Simulation summary

At the DFT (r2SCAN) level, SrCaPb in Pnma (at 300 K) shows an a-axis phonon thermal conductivity κph of 1.3 W/(m K), a lattice contribution to the b-axis thermal conductivity of 1.6 W/(m K) and a κL along c of 1.3 W/(m K).
At the DFT (r2SCAN) level, hexagonal DyInPd in P-62m shows a plasma frequency ωp of 3.8 eV, an rms Fermi velocity of 0.35 ×10⁶ m/s, a ħω_ln of 9.5 meV, an α²F(ω)/ω-weighted RMS phonon energy of 11 meV, an Eliashberg function moment 2∫ω α²F(ω) dω of 100 meV² and an energy below which phonons contribute 50% of the EPC constant λ of 10 meV.
According to HSE06 + spin-orbit coupling, tetragonal barium indium oxide (Ba2In2O5) in P4/mmm has a Seebeck coefficient α at 900 K without doping of -377 μV/K.
At the DFT (r2SCAN) level, AgCuGa2Se4 in I-4 shows a conduction band edge slope dE_c/dT at 300 K with fixed lattice parameters of -0.07 meV/K, a CBM ZPR (fixed lattice) of -15 meV and a fixed-lattice ΔE_CBM(300 K) of -28 meV.